{"formula": "Fe3Co2Ir2Cu", "sg": "P4/mmm, #123", "case": "2 + 2 superlattice", "xc": "MACE-MPA-0 (machine-learned potential)", "heat of formation [eV/atom]": 0.1}
{"formula": "B4SbAsP2", "sg": "Pm, #6", "case": "1 + 1 superlattice", "xc": "HSE06", "heat of formation [eV/atom]": -0.1}